According to r²SCAN, a Ge-on-Sb substitution (11-fold site) in Li$_{2}$Sb [P$\bar{6}$2c, No. 190] (1 in every 12 substituted) has a unit cell dimension a of 7.912 Å, a cell length c of 6.518 Å, an average bond length at the dopant site (11 nearest neighbors) of 2.832 Å and an atomic volume change ΔΩ/Ω$_{0}$ of -1.552 %.

At the r²SCAN level, Ag substituting for Pt (site 1 of 2) in YRh2Pt [C2/m] (1 in 9) shows a unit cell dimension a of 9.118 Å, a unit-cell edge length b of 5.265 Å, a cell length c of 9.268 Å, an average bond length at the dopant site (6 nearest neighbors) of 2.694 Å and an atomic volume change ΔΩ/Ω$_{0}$ of 0.421 %.